First-principles data

According to ωB97M-V//ωB97X-D3(BJ), the gas-phase protolysis TiCpCl3 + HCOOH → Ti(HCOO)Cl3 + CpH has an Eckart tunneling correction factor for the highest transition state at 100 °C of 5.5, an Eckart tunneling correction factor for the highest transition state at 200 °C of 2.6, an Eckart tunneling correction factor for the highest transition state at 300 °C of 1.9 and an Eckart tunneling correction factor for the highest transition state at 400 °C of 1.6.